Calculated properties

Calculations on the (110) surface plane of Sc-Ni-Zn compound Sc5Ni4Zn (space group P4/mmm) (6.7 Å slab) with HSE06 hybrid DFT (remark: doubtful) yield a density of states within about 0.2 eV of the Fermi level of 0.552 states/eV per atom.